Computed values

hybrid DFT (HSE06) run on ZnAlAsSe (R3m) finished: enthalpy of formation = -0.75 eV per atom
DFT (PBEsol) run on AgSnBi (F-43m, cubic) finished: enthalpy of formation = 0.03 eV per atom